r²SCAN with HSE06's shift predicts that glassy germanium-tellurium-selenium (5 at.% Ge, 62 at.% Te and 33 at.% Se) (remark: a learned potential made the glass) has an optical constant n at 1550 nm of 4.231.

r²SCAN gives glassy Zr19.9Ta8.5La4.2O67.4 (remark: a learned potential made the glass) a static dielectric constant ε_0 of 23.1.

r²SCAN+rVV10 predicts that amorphous Hf62Al27Zr11 oxide (remark: a learned potential made the glass) has a volumetric mass density of 7.840 g/cm3, a Young's modulus of 152 GPa, an average cation coordination of 6.09, a mean bond length of 2.055 Å and a formation energy per atom (E_form) of -3.59 eV atom⁻¹.

r²SCAN with HSE06's shift predicts that glassy Ba15.7Si14.1Al10.5O59.7 (remark: a learned potential made the glass) has a calculated Tauc band gap of 5.82 eV and an optical constant n at 633 nm of 1.667.